Calculated properties

formula & symmetry & case & functional & work function [eV] \\
\hline
GeHfS & P4/nmm, #129 & (100)-oriented surface, film thickness 3.6 Å & GGA-PBEsol & 4.58 \\
AgCo$_2$Ni & P4mm, #99 & (110)-oriented surface, film thickness 3.7 Å & AM05 & 4.38 \\
CoPdNi5 & R3m & (11-20) surface, 3.8 Å film & vdW-DF-C09 & 4.43 \\
Sc6AsS5 & C2/m & (010) surface, 16.5 Å film & GGA-PBEsol & 3.02 \\